Simulation summary

r2SCAN+rVV10 gives the band of the C-C stretch of CH bonded to two C and Hf (mixed with the bend of CH bonded to two C and Hf; C-C stretch of CH3 bonded to C; the highest in wavenumber of 3 such; 2 modes per cell) at the reacting site after the step O-H* + Hf(MeCp)2Me(OMe) → O-Hf(MeCp)2Me* + MeOH on α-cristobalite SiO2(101) with 4.9 single silanols per nm² (1.6 nm² cell) (remark: the product may have lower forms) an average length of the stretching bonds of 1.418 Å, a Cartesian interatomic force constant along the bond of 28.4 eV/Å² and a relative contribution of the named vibration to the band of 43 %.
PBEsol gives the band of the symmetric N-C stretch of CH3 bonded to N (mixed with the rock of CH3 bonded to N; the higher in wavenumber of 2 such; 2 modes per cell) at the reacting site after the step HfCp(NMe2)3 → Hf(C5H5)(NMe2)2* + NMe2* on p(2×2) asymmetric-dimer phase of bare Si(100) (simulation cell of 1.2 nm²) (remark: the product may have lower forms) an average length of the stretching bonds of 1.447 Å.